r2SCAN+U+rVV10 run on Cs3Cu2HgCl9 (space group P-3m1, trigonal) finished: size of the spin moment per copper atom with spin-orbit interaction included = 0.26 Bohr magnetons, total spin mag. moment incl. SO coupling = 0.97 μB per formula unit
r2SCAN+U+rVV10 run on V3SeI7 (space group P1) finished: size of the spin moment per vanadium atom with spin-orbit interaction included = 1.99 Bohr magnetons, total spin mag. moment incl. SO coupling = 6.04 μB per formula unit
r2SCAN+rVV10 run on MnTiTe3 (space group R-3) finished: size of the spin moment per manganese atom with spin-orbit interaction included = 4.21 Bohr magnetons
r2SCAN+U run on NaBiCo2F8 (space group Cmmm, orthorhombic) finished: size of the spin moment per cobalt atom with spin-orbit interaction included = 2.63 Bohr magnetons
r2SCAN+rVV10 run on CsTlPuTe3 (space group P2_1/m, monoclinic) finished: size of the spin moment per plutonium atom with spin-orbit interaction included = 4.50 Bohr magnetons, size of the spin moment per tellurium atom with spin-orbit interaction included = 0.10 Bohr magnetons, total spin mag. moment incl. SO coupling = 4.34 μB per formula unit
r2SCAN run on Ta4FeCu (space group P4/mcc, tetragonal) finished: size of the spin moment per iron atom with spin-orbit interaction included = 1.55 Bohr magnetons
r2SCAN run on Hf4CoRu3 (space group Pmmm) finished: size of the spin moment per cobalt atom with spin-orbit interaction included = 1.49 Bohr magnetons, total spin mag. moment incl. SO coupling = 1.19 μB per formula unit
r2SCAN+U+rVV10 run on Fr3Mn2I8 (space group R-3m, rhombohedral) finished: size of the spin moment per manganese atom with spin-orbit interaction included = 4.39 Bohr magnetons, total spin mag. moment incl. SO coupling = 9.03 μB per formula unit
r2SCAN run on Cr2Rh5Ir (space group Pbam, orthorhombic) finished: size of the spin moment per chromium atom with spin-orbit interaction included = 2.78 Bohr magnetons
r2SCAN run on Ni4SnSe8 (space group F-43m, cubic) finished: size of the spin moment per nickel atom with spin-orbit interaction included = 0.66 Bohr magnetons
r2SCAN+rVV10 run on Ba3AgPuS6 (space group R-3c, rhombohedral) finished: size of the spin moment per plutonium atom with spin-orbit interaction included = 3.17 Bohr magnetons
r2SCAN run on PaCoGeH (space group P-6m2) finished: size of the spin moment per cobalt atom with spin-orbit interaction included = 0.95 Bohr magnetons